Task: estimate the PBEsol on r2SCAN+rVV10 geometries result for a free-standing (001) film of 6 cation layers cut from polar orthorhombic (Pca21) Hf0.5Zr0.5O2 (polar axis c, Hf and Zr in alternate planes, at -3% biaxial strain, bare, faces named by its polarization as cut) (remark: not checked against measurements).
Answer: energy of the corresponding bulk at the same strain with respect to unstrained monoclinic (P21/c) bulk 141.2 meV per cation

Task: estimate the one-shot HSE06 on r2SCAN+rVV10 orbitals and geometries result for an unsupported (100) nanosheet comprising 6 cationic layers of orthorhombic Pbcn-ZrO2 (indices based on a 5.0 × 5.6 × 5.2 Å unit cell, -1.5% in-plane biaxial strain, no adsorbates) (remark: not checked against measurements).
Answer: energy of the corresponding bulk at the same strain with respect to unstrained monoclinic (P21/c) bulk 132.2 meV per cation